formula	space group	functional	remark	top zone-centre optical mode [cm-1]
In3PAsSb	Cm	PBEsol	without LO-TO splitting	303